Ga on Sn's site next to a vacancy of O in rutile SnO2 in P42/mnm (charge +2, spin 1/2, about Cs symmetry, nucleus: Sn with 6 O at 2.02 to 2.20 Å, 2.2 Å from the atom with the most spin) was studied in r2SCAN on HSE06 geometries (remark: the isotropic part lacks core polarization), where its isotropic ¹¹⁹Sn hyperfine coupling a equals 128 MHz and its axial ¹¹⁹Sn hyperfine coupling b (A∥ = a + 2b) equals 6.01 MHz.